Computed values

## trigonal Ba2CaS3 (P-3m1)
WC results
mean atomic volume: 28.6 Å³ per atom

## orthorhombic Pb3SnSe3Te (Amm2), -1% biaxial strain in the (001) plane
PBEsol results
reflectance R at λ = 589 nm: 64.76 %
589 nm refractive index: 5.545
extinction coefficient k at 589 nm: 4.483
193 nm refractive index: 1.319
extinction coefficient k at 193 nm: 1.415

## CoAg7 (Fm-3m)
r2SCAN results
remark: not the ground state
mean atomic volume: 16.8 Å³ per atom

## orthorhombic HfSnZnN (Cmcm)
r²SCAN+rVV10 results
mean atomic volume: 18.2 Å³ per atom

## alpha-GeS, +1.8% shear strain between [010] and [001]
PBE0-1/3 results
remark: doubtful
extinction coefficient k at 589 nm: 0.000

## triclinic MnTiF6 (P-1), -3% biaxial strain in the (010) plane
HLE16 results
largest local spin magnetic moment μ_spin: 4.721 μB

## Bi2Ta2O7 (Fd-3m)
vdW-DF-C09 results
remark: doubtful: it includes the strain energy of another functional's geometry
enthalpy of formation: -2.32 eV/atom

## tetragonal NaBaAgHfS4 (I-4)
r2SCAN results
remark: without LO-TO splitting
ω_max(Γ): 373 1/cm

## ScPtAg2 (P4/mmm)
r2SCAN results
mean atomic volume: 17.4 Å³ per atom

## trigonal SrMgLi2Ga2 (P-3m1)
r2SCAN results
density: 3.307 g/cm^3
average nearest-neighbour interatomic distance: 2.824 angstrom
lattice parameter a: 4.564 angstrom
unit-cell parameter c: 7.385 angstrom
⟨d⟩ from the Li site to its 7 NNs: 2.761 angstrom

## tetragonal VTaGe (I4/mmm)
PBEsol+DMFT results
calculated electronic band gap: 0.00 eV

## Heusler Co2MnGa (Fm-3m), +3.6% biaxial strain in the (001) plane
AM05 results
mean atomic volume: 11.5 Å³ per atom

## δ-AuSn (P63/mmc), +2% biaxial strain in the (0001) plane
MVS results
average DOS within approximately ±0.2 eV of the Fermi level: 0.323 states/eV per atom
mean Fermi velocity ⟨vF⟩: 12.22 10⁵ m/s

## monoclinic C3H9ISn (P2_1/m)
r²SCAN+D3(BJ) results
lattice parameter a: 6.655 angstrom
density: 2.549 g/cm^3
average nearest-neighbour interatomic distance: 1.285 angstrom
angle between the a and c axes of the conventional cell: 93.81 deg
shortest bond length from I to its first coordination sphere: 2.789 angstrom

## Fe3CoPtNi7 (Pmmm)
HSE06 results
average DOS within approximately ±0.4 eV of the Fermi level: 0.194 states/eV per atom
spin polarization near the Fermi level: -1.82 %
largest local spin magnetic moment μ_spin: 3.527 μB

## FeAu (P4/mmm)
PET-OMat-S (machine-learned potential) results
enthalpy of formation: 0.16 eV/atom